| formula | space group | functional | remark | m_e* [m_0] |
|---|---|---|---|---|
| ordered Cs1.5Rb0.5CuP | Pm | PBEsol | - | 0.38 |
| ordered Cd0.25Mg0.75S0.5Te0.5 | Pm | AM05+U | - | 0.19 |
| PtTeSe4 | C2/m | TASK | - | 0.35 |
| HfZrPtSe6 | Cm | optB88-vdW | doubtful | 1.87 |
| MgGa2SnO6 | P-3m1 | r²SCAN+D3(BJ) | - | 0.32 |
| GeSn2S6 | R-3 | HSE06+D3(BJ) | - | 0.38 |
| Ca4BiTe2I | I4/mmm | HSE06 | - | 0.33 |
| ordered Na1.5Li0.5Se | P-4m2 | r²SCAN | - | 0.27 |
| Ca2AlSbO6 | C2/m | PBEsol | - | 0.48 |
| CsIrTe2 | P-3m1 | HSE06 | - | 0.35 |
| ordered PbCdS1.5Te0.5 | Cm | PBEsol | - | 0.26 |
| KAgTiF6 | P312 | r²SCAN | doubtful | 6.88 |
| Ca3PBr3 | Pm-3m | WC | - | 0.41 |
| Al3InSe8 | Cm | PBEsol+D3(BJ) | - | 0.60 |
| RbNa2As | Fm-3m | LDA | - | 0.04 |
| ordered Sr3As1.5P0.5 | Cm | HSE06 | doubtful: it relaxed to a cell whose proportions differ from the given one's by over 8% | 0.18 |
| KLi2Sb | R3m | MVS | - | 0.31 |
| AgRhS2 | P3m1 | PBEsol | - | 0.30 |
| MgCdZnS3 | P3m1 | PBEsol | - | 0.18 |
| BSi2As | I-42d | r²SCAN | doubtful: the gap is so narrow that the bands may be inverted | 0.29 |
| K3Ag3AsP | R3m | PBEsol | - | 0.26 |
| ordered Mg0.5Cd0.25Zn0.25O | R-3m | r²SCAN | - | 0.30 |
| KNa2TlBr2Cl2 | P2/m | TASK | - | 0.91 |
| CsAg3Br4 | Pm-3m | TASK | - | 0.32 |
| AlVO4 | F-43m | HSE06 | - | 3.02 |
| KCd2GaSe4 | I-4 | r²SCAN | - | 0.15 |
| Ti2SnO6 | P-31m | r²SCAN | - | 0.85 |
| ordered BCl0.5Br2.5 | Pm | r²SCAN+D3(BJ) | - | 2.04 |
| ordered InP0.5As0.5 | I-42d | r²SCAN | - | 0.04 |
| ScAgS2 | P3m1 | SOGGA | - | 0.86 |
| Ba2CaPb3S6 | C2/m | r²SCAN | - | 0.32 |
| BeHg2Zn2Te5 | R3m | r²SCAN+D3(BJ) | - | 0.08 |